Simulation summary

| Compound | Symmetry | Theory | Drude plasma frequency [eV] |
|---|---|---|---|
| B2 C2 La1 | P4/mbm | r2SCAN, from the optical spectrum | 4.70 |
| Cu1 Ga2 Mg1 | P42/mnm | r2SCAN, from the optical spectrum | 6.21 |